DFT-PBEsol run on lutetium niobate(110) surface (I41/amd, no. 141), 7.6 Å thin film finished: mean NN distance = 1.906 Å, vertical distance between the film's topmost and bottommost nuclei = 7.062 Å, shortest interatomic distance = 1.844 Å
DFT-PBEsol run on Zn2Mg2BaSi3 (P-4m2, no. 115), Cs replacing Ba (Cs_Ba), 1 of 4 replaced finished: D(E) averaged from about 0.4 eV below to about 0.4 eV above EF = 0.204 states/eV per atom